Simulation summary

## amorphous Si3N4 with surface densities of 4.3 NH2 and 4.3 NH per nm², reaction N-H* + Ru(cymene)(chd) → N-Ru(cymene)(chd·H)* (Ru(cymene)(chd) = (1,3-cyclohexadiene)(p-cymene)ruthenium) at a full inhibitor layer of acetylacetone (enol) (bound by Hacac + NH2* → C5H7O2* + NH3; 3.4 per nm²), less one molecule per cell,, A = 1.16 nm² per cell
r²SCAN+rVV10 results
remark: not checked against measurements; a higher saddle may lie on the way; a spectator ligand has slipped on or left its metal; from a constrained structure, not a true saddle; its edge-sharing tetrahedra may be unusually reactive; one patch of a glass that a learned potential made; the slab has a lower form
ETS relative to the separated reactants: 3.96 eV
change in transition-state energy on inhibition, inhibited minus uninhibited, most favourable site on each surface: 3.33 eV

## amorphous HfO2 with 6.7 OH per nm², reaction [C4H9S]* + Hf(OtBu)4 → OtBu* + [C4H9S]Hf(OtBu)3 (Hf(OtBu)4 = tetrakis(tert-butoxo)hafnium) at a full inhibitor layer of butanethiol (bound by BuSH + OH* → C4H9S* + H2O; 3.3 per nm²), 1.19 nm² cell
HSE06-D3(BJ)//r²SCAN+rVV10 results
remark: not checked against measurements; from a constrained structure, not a true saddle; one patch of a glass that a learned potential made
ETS relative to the separated reactants: 0.99 eV